{"compound": "TiSiO4", "space_group": "#88", "method": "DD-r2SCANH", "theoretical bandgap [eV]": 4.3}
{"compound": "Ba2SrV2O8", "space_group": "R-3m", "method": "LDA+U", "theoretical bandgap [eV]": 3.9}
{"compound": "Au2Ag6Bi", "space_group": "Immm", "system": "+1.5% shear strain between [100] and [001]", "method": "r2SCAN+SOC", "theoretical bandgap [eV]": 0.0}
{"compound": "C16H8Br2P2O2", "space_group": "#14", "method": "r2SCAN+D3(BJ)", "remark": "doubtful: the cells may differ in a second way, such as a distortion that only some of them made, so their differences needn't come from the stated change", "theoretical bandgap [eV]": 1.0}